Computed values

Q: What does ωB97M-V//ωB97X-D3(BJ) give for the ligand-exchange pathway from BHCl2 + SiH4 to BH2Cl + SiH3Cl in the gas phase (remark: not checked against measurements)?
A: The enthalpy of reaction at 298 K is 2.8 kJ mol⁻¹, the Gibbs free energy of reaction at 100 °C and 1 bar is -1.8 kJ mol⁻¹, the Gibbs free energy of reaction at 200 °C and 1 bar is -3.0 kJ mol⁻¹, the Gibbs free energy of reaction at 300 °C and 1 bar is -4.2 kJ mol⁻¹ and the Gibbs free energy of reaction at 400 °C and 1 bar is -5.5 kJ mol⁻¹.

Q: What does ωB97M-V//ωB97X-D3(BJ) give for the gas-phase protonolysis WOCl4 + CH3C(O)OH → WO(CH3C(O)O)Cl3 + HCl (remark: this method missed its lab check on transition metals' reaction enthalpies)?
A: The enthalpy of reaction at 298 K is -23.9 kJ mol⁻¹, the Gibbs free energy of reaction at 100 °C and 1 bar is -14.1 kJ mol⁻¹, the Gibbs free energy of reaction at 200 °C and 1 bar is -11.4 kJ mol⁻¹, the Gibbs free energy of reaction at 300 °C and 1 bar is -8.9 kJ mol⁻¹ and the Gibbs free energy of reaction at 400 °C and 1 bar is -6.4 kJ mol⁻¹.

Q: What does PW6B95-D3(BJ)//ωB97X-D3(BJ) give for the protonolysis reaction Al(C2H5)Cl2(g) + HCl(g) → AlCl3(g) + C2H6(g)?
A: The enthalpy of reaction at 298 K is -148.0 kJ mol⁻¹.

Task: estimate the PBE0-D3(BJ)//ωB97X-D3(BJ) result for the gas-phase reaction MoOCl4 + Si(OCH3)(OSiH3)3 → Mo(OSi(OSiH3)3)(CH3O)Cl4 (second reactant: a molecular model of a methoxy group; surface modeled: silica) (remark: not checked against measurements).
Answer: enthalpy of reaction at 298 K -29.9 kJ mol⁻¹

Q: What does r2SCAN-D4//ωB97X-D3(BJ) give for the gas-phase abstraction pathway from SiBr4 + GeH3 to SiBr3 + GeH3Br?
A: The enthalpy of reaction at 298 K is 10.8 kJ mol⁻¹.

Q: What does PW6B95-D3(BJ)//ωB97X-D3(BJ) give for the gas-phase reaction of GaF3 with HN(CH3)2 to form Ga(N(CH3)2)F2 by proton transfer and HF elimination?
A: The enthalpy of reaction at 298 K is 21.6 kJ mol⁻¹.

Task: estimate the ωB97M-V//ωB97X-D3(BJ) result for the gas-phase abstraction MoH2(EtCp)2 + NH2 → MoH(EtCp)2 + NH3 (remark: this method missed its lab check on transition metals' reaction enthalpies).
Answer: enthalpy of reaction at 298 K -171.4 kJ mol⁻¹, Gibbs free energy of reaction at 100 °C and 1 bar -171.3 kJ mol⁻¹, Gibbs free energy of reaction at 200 °C and 1 bar -171.1 kJ mol⁻¹, Gibbs free energy of reaction at 300 °C and 1 bar -170.7 kJ mol⁻¹ and Gibbs free energy of reaction at 400 °C and 1 bar -170.2 kJ mol⁻¹

Task: estimate the PW6B95-D3(BJ)//ωB97X-D3(BJ) result for the gas-phase abstraction AlH(CH3)2 + Br → AlH(CH2)(CH3) + HBr.
Answer: enthalpy of reaction at 298 K 47.2 kJ mol⁻¹